{"compound": "monoclinic FrUTaO6", "space_group": "P2_1, monoclinic", "method": "PBEsol", "volume [Å³/atom]": 17.4}
{"compound": "cubic Rh2FeIn", "space_group": "Fm-3m, cubic", "system": "transition: Curie", "method": "PBE force theorem, mean field", "mean-field T_C from force-theorem exchange parameters [K]": 601}
{"compound": "monoclinic NaSbSe2", "space_group": "Cc, monoclinic", "method": "DD-RSH-CAM with spin-orbit coupling", "calculated excess of the smallest direct bandgap over the fundamental bandgap at the DD-RSH-CAM level [eV]": 0.10}
{"compound": "ZrNbSi", "space_group": "I4/mmm", "method": "PBEsol, Reuss's bound at 300 K", "bulk modulus in the Reuss approximation at room temperature calculated with the PBEsol functional [GPa]": 156.8}